Relaxed structures from a DFT study of the etch step (*O)TiF3 + H2O(g) → *OH + TiF3(OH)(g) (H2O breaking the last Ti-O back bond; once the site has reacted with 2 HF; Ti in place of the reacting Si atom; the site also has a dative bond to *OH) on α-cristobalite SiO2(101) with 4.9 single silanols per nm²

They can include metastable forms, forms that only their symmetry keeps from distorting, and reference structures, such as a clean host or a free molecule. Many lattices were held, and may come from another functional. Learned potentials proposed many of the starting structures, and made any amorphous part.

A slab (18 H, 63 O and 31 Si atoms), relaxed in r2SCAN+rVV10 with the first 40 atoms held:
112
Lattice="12.8567 0 0 -2.0524 12.6918 0 0 0 25" pbc="T T F"
H 7.08 2.814 6
H 3.353 5.987 6
H -0.375 9.16 6
H 8.755 12.333 6
H 1.73 0.184 6.474
H 10.859 3.357 6.474
H 7.132 6.53 6.474
H 3.405 9.703 6.474
O 5.86 1.102 7.332
O 2.133 4.275 7.332
O 11.262 7.448 7.332
O 7.535 10.621 7.332
Si 6.589 2.542 7.355
Si 2.862 5.715 7.355
Si -0.866 8.888 7.355
Si 8.264 12.061 7.355
Si 2.254 0.295 7.843
O 9.267 0.518 7.774
Si 11.383 3.467 7.843
O 5.539 3.691 7.774
Si 7.656 6.64 7.843
O 1.812 6.864 7.774
Si 3.929 9.813 7.843
O 10.941 10.037 7.774
O 0 2.816 7.898
O 9.129 5.989 7.898
O 5.402 9.162 7.898
O 1.675 12.335 7.898
Si 5.232 0.017 8.345
O 2.383 1.84 8.29
Si 1.505 3.19 8.345
O 11.512 5.013 8.29
Si 10.634 6.363 8.345
O 7.785 8.186 8.29
Si 6.907 9.536 8.345
O 4.058 11.358 8.29
O 7.806 2.577 8.414
O 4.078 5.75 8.414
O 0.351 8.923 8.414
O 9.481 12.096 8.414
Si 1.649 8.067 8.849
Si 10.776 11.237 8.846
Si 9.109 1.721 8.851
O 10.408 2.679 8.863
Si 5.377 4.892 8.851
O 6.68 5.848 8.866
O 2.955 9.025 8.873
O -0.769 12.184 8.868
O 5.296 0.624 9.845
O 1.511 3.826 9.827
O 10.681 6.984 9.83
O 6.9 10.154 9.839
O 8.937 1.143 10.343
O 5.162 4.313 10.341
O 1.444 7.509 10.348
O 10.542 10.637 10.326
Si 4.608 0.456 11.298
O 0.122 2.127 11.266
Si 0.869 3.564 11.286
O 9.204 5.328 11.25
Si 10.034 6.719 11.28
O 5.609 8.354 11.255
Si 6.33 9.805 11.306
O 1.918 11.648 11.337
O 3.456 1.577 11.497
H 4.407 11.007 11.459
O -0.159 4.756 11.641
O 9.025 7.935 11.614
Si -1.748 10.818 11.828
O 5.286 10.938 11.845
Si 9.439 1.349 11.873
Si 5.681 4.418 11.872
Si 1.965 7.666 11.87
O -0.263 10.182 11.922
O 7.164 3.8 12.005
O 3.442 7.031 12.016
O 10.9 0.69 12.075
O -1.62 12.374 12.225
O 9.568 2.908 12.274
O 2.108 9.223 12.317
Si 12.444 1.058 12.371
O 2.049 3.604 12.392
Si 8.682 4.253 12.353
O 5.795 5.959 12.358
O 11.184 6.717 12.412
Si 4.983 7.346 12.37
O 7.517 9.91 12.389
Si 1.238 10.592 12.355
O 5.625 0.598 12.532
H 6.561 0.875 12.533
H 6.052 12.41 12.613
Si 3.325 2.666 12.705
O 8.33 0.645 12.827
O 4.651 3.592 12.797
Si -0.333 5.886 12.799
O 0.934 6.892 12.832
Si 8.836 9.051 12.771
O 10.13 10.018 12.84
O 8.877 4.853 13.847
O 1.283 11.299 13.823
O -0.257 1.668 13.863
O 5.204 7.985 13.855
H 8.717 5.789 14.016
O 2.979 1.918 14.107
H 4.694 8.77 14.077
H 0.642 1.825 14.183
O 8.603 8.316 14.204
H 3.447 1.093 14.285
O -0.441 5.256 14.279
H 11.686 4.654 14.457
H 7.692 8.322 14.52
H 0.792 10.877 14.534
